Simulation summary

## K2PtI6 in P4/mnc
r2SCAN+rVV10 results
net magnetic moment μ: 0.00 μB/atom

## Na3Nb3O6(BO3)2 in Cc, #9
DD-r2SCANH with spin-orbit coupling results
calculated band gap: 5.58 eV

## LiZn4P3 in I-4m2, #119
DFT-HSE06 results
calculated minimum direct band gap: 0.99 eV

## CuS8 in P2_12_12, #18
DFT-PBE results
theoretical density: 1.95 g/cm3
formation energy ΔEcp relative to the most competing phases: 42 meV/atom
atomization energy per atom: 3.11 eV/atom
DOS at the Fermi level: 0.19 per eV per atom

## LiThFeH5 in C2221
DFT-r2SCAN results
theoretical density: 6.40 g/cm3
formation energy ΔEcp relative to the most competing phases: 53 meV/atom
atomization energy per atom: 3.39 eV/atom

## CsC2N2I3 in Pmmn, #59
DFT-HSE06 results
calculated band gap: 4.33 eV

## MgSn2F6 in C2/c, #15
DFT-r2SCAN results
net magnetic moment μ: 0.00 μB/atom

## BaAg2SnS4 in I222, #23
DFT-HSE06 results
calculated minimum direct band gap: 1.87 eV